DFT results

intermediate in the gas-phase exchange of ligands between MoCl4 and Al(C2H5)3 to give Mo(C2H5)Cl3 and Al(C2H5)2Cl, triplet, with both the old and the new bonds | ωB97X-V | Mo-Al distance (additional bond between the two reactants) 2.66 Å | Mo-Al Mayer bond order (additional bond between the two reactants) 0.20 | Mo-C distance (additional bond between the two reactants) 2.63 Å | Mo-C Mayer bond order (additional bond between the two reactants) 0.36 | total Hirshfeld charge on the first reactant's atoms -0.17 e | net spin population on the first reactant's atoms 1.94